Computed values

Calculations on β-SbO2 (C2/c) with PBEsol yield an E_f of -1.44 eV/atom. In the lab, Sb2O4 (phase not stated) shows a formation enthalpy of -213 kcal/mol (298 K).

With LDA, we obtain for HfTiS6 (Pm) (remark: doubtful: it includes the strain energy of another functional's geometry) an E_f of -1.36 eV/atom.

With PBE, we obtain for Ba3Zr2SnO9 (Cmmm) an E_f of -2.93 eV/atom.

Calculations on ZrTi3O8 (C2/m) with MACE-MPA-0 (machine-learned potential) yield an E_f of -3.23 eV/atom.

Calculations on RhCo2 (P-3m1) with PBE yield an E_f of 0.07 eV/atom.

With PBEsol, we obtain for Fe2Co3Ga (P4/mmm) an E_f of -0.14 eV/atom.

With PBEsol, we obtain for copper silver sulfide (Cmcm) an E_f of -0.11 eV/atom.

With PBE+D3, we obtain for a freestanding sheet of In2SeS (R3m) (1 ML) (remark: doubtful: it includes the strain energy of another functional's geometry) an E_f of -0.51 eV/atom.

With SevenNet-l3i5 (machine-learned potential), we obtain for hafnium(IV) silicate (F-43m) an E_f of -3.07 eV/atom. Experiment gives HfSiO4 (hafnon (zircon structure), I41/amd) a formation enthalpy of -2050.6 kJ/mol (298 K, drop solution calorimetry).

With LDA, we obtain for ZrTiGeSi3 (C2) (remark: doubtful: it includes the strain energy of another functional's geometry) an E_f of -0.59 eV/atom.

Calculations on Tl2Ga2Se2TeS (Fmm2) with r2SCAN (remark: doubtful: it includes the strain energy of another functional's geometry) yield an E_f of -0.62 eV/atom.

Calculations on a freestanding sheet of In3Ga3Se2STe3 with r2SCAN yield an E_f of -0.47 eV/atom.

With PET-OMAD-S (machine-learned potential), we obtain for SnSe2 (I-42d) (remark: doubtful: it relaxed to a cell whose proportions differ from the given one's by over 8%) an E_f of -0.27 eV/atom. When SnSe2 (P-3m1) is measured, the formation enthalpy is -124.7 kJ/mol (298 K).

With PBEsol, we obtain for Ag3Ir (Pm-3m) an E_f of 0.41 eV/atom.

Calculations on WGeSi (Amm2) with r2SCAN+SOC (remark: doubtful: it includes the strain energy of another functional's geometry) yield an E_f of -0.05 eV/atom.

Calculations on tantalum(V) oxide (Cm) with WC (remark: doubtful: it includes the strain energy of another functional's geometry) yield an E_f of -2.84 eV/atom. When Ta2O5 (phase not stated) is measured, the formation enthalpy is -2090 kJ/mol (298 K).

Calculations on PbSn4Se5 (I4/mmm) with LDA yield an E_f of -0.41 eV/atom.

Calculations on NaLiAg2Cl4 (Pmm2) with r2SCAN (remark: doubtful: it includes the strain energy of another functional's geometry) yield an E_f of -1.34 eV/atom.

With MS2, we obtain for SnSi4C5 (R3m) (remark: doubtful: it includes the strain energy of another functional's geometry) an E_f of 0.05 eV/atom.

Calculations on W3GeSi5 (Fmm2) with PBEsol yield an E_f of -0.37 eV/atom.

Calculations on rock-salt indium mononitride (Fm-3m) with PET-OMAD-S (machine-learned potential) yield an E_f of 0.15 eV/atom. Experiment gives InN (P63mc) a formation enthalpy of -4.2 kcal/mol (298 K).

Calculations on W3MoSe4Te4 (Pm) with PET-OMat-S+D3(BJ) (machine-learned potential) yield an E_f of -0.34 eV/atom.

With PBE, we obtain for ZrGeO4 (Cmmm) an E_f of -2.41 eV/atom.

Calculations on HfTa2Mo3C6 (Pm) with PET-OMat-S (machine-learned potential) yield an E_f of -0.35 eV/atom.